Computed values

## low-density amorphous InGaZnO4 (5.53 g/cm³), O atom (bonded to 1 In, 1 Ga and 1 Zn; 2.76 Å from the defect) at an O vacancy (charge 0; the missing O was bonded to 2 In, 1 Ga and 1 Zn; nearest metals Ga at 1.4 Å, Zn at 1.6 Å, In at 2.5 Å, In at 2.9 Å and Ga at 3.1 Å)
HSE06 on r2SCAN geometries results
remark: such values missed their lab check; a learned potential made the glass
oxygen-17 quadrupolar coupling C_Q: 5.79 MHz